DFT results

[DFT (LDA)] AgIn2Sn2 (I4/mmm), ε_[110] = -1%, uniaxial: average DOS within approximately ±0.2 eV of the Fermi level = 0.400 states/eV per atom
[DFT-PBEsol] SnSi5 (P3m1), on the lattice of GeSi5: average DOS within approximately ±0.2 eV of the Fermi level = 0.123 states/eV per atom, G_H = 41.87 GPa, Hill-averaged Young's modulus = 111.4 GPa, single-crystal elastic constant C11 = 165.0 GPa, single-crystal elastic constant C12 = 90.56 GPa, single-crystal elastic constant C13 = 69.51 GPa
[DFT-PBE] In3LuMgTl3 (P-4m2), (001) plane strained biaxially by +1%: average DOS within approximately ±0.2 eV of the Fermi level = 0.571 states/eV per atom, E_strain = 0.796 meV atom⁻¹, ⟨σ_∥⟩ (tension positive) = 0.305 GPa
[PBE+D2] Ti4C3N (Pm-3m): average DOS within approximately ±0.2 eV of the Fermi level = 0.224 states/eV per atom
[DFT-PBE] Ta2W3N5 (P-6m2), +0.8% biaxial strain in the (0001) plane: average DOS within approximately ±0.2 eV of the Fermi level = 0.365 states/eV per atom, E_strain = 2.752 meV atom⁻¹, ⟨σ_∥⟩ (tension positive) = 5.351 GPa
[DFT (LDA)] Cu2FN (P-4m2): average DOS within approximately ±0.2 eV of the Fermi level = 0.310 states/eV per atom, mean carrier speed at the Fermi energy = 3.705 10⁵ m/s
[DFT-PBE] GePt6Si2 (P-6): average DOS within approximately ±0.2 eV of the Fermi level = 0.207 states/eV per atom
[LAK] PtRu4 (P-3m1), (0001) plane strained biaxially by -2%: average DOS within approximately ±0.2 eV of the Fermi level = 0.834 states/eV per atom
[DFT-PBE] HfTiN2 (P4/nmm), on the lattice of HfScN2: average DOS within approximately ±0.2 eV of the Fermi level = 0.423 states/eV per atom
[PBE+rVV10L] TaSe2 (tantalum(IV) selenide), nanosheet: average DOS within approximately ±0.2 eV of the Fermi level = 0.808 states/eV per atom
[DFT-r2SCAN] BiTaTe4 (P-6m2): average DOS within approximately ±0.2 eV of the Fermi level = 0.818 states/eV per atom
[DFT-r2SCAN] MoPtNi (Imm2): average DOS within approximately ±0.2 eV of the Fermi level = 0.629 states/eV per atom, mean carrier speed at the Fermi energy = 4.412 10⁵ m/s
[revTPSS] TaPtNi2Si4 (Pm): average DOS within approximately ±0.2 eV of the Fermi level = 0.381 states/eV per atom
[vdW-DF-C09] CoIr3Ni2Si3 (P3m1): average DOS within approximately ±0.2 eV of the Fermi level = 0.930 states/eV per atom, near-E_F spin polarization = -16.33 %, largest atomic spin magnetic moment = 1.803 μ_B
[DFT (LDA)] corundum-type titanium sesquioxide, (0001) plane strained biaxially by +3% (remark: doubtful): average DOS within approximately ±0.2 eV of the Fermi level = 0.329 states/eV per atom
[rVV10] BGa2Sb3 (P3m1): average DOS within approximately ±0.2 eV of the Fermi level = 0.050 states/eV per atom